| Crystal | Space group | Functional | Electronic density of states near the Fermi level (within about 0.2 eV) [states/eV per atom] |
|---|---|---|---|
| intermetallic Ag$_2$CuSn | #25 | GGA-PBEsol | 0.259 |
| intermetallic Au$_4$InSn | #146 | GGA-PBE | 0.317 |